Calculated properties

crystal & space group & case & theory & remark & engineering shear strain at peak shear stress [%] \\
\hline
hexagonal BN & #194 & layered hexagonal structure, in shear on (0001) along [2-1-10], other stresses relaxed & r2SCAN+rVV10 & not checked against measurements & 10.5 \\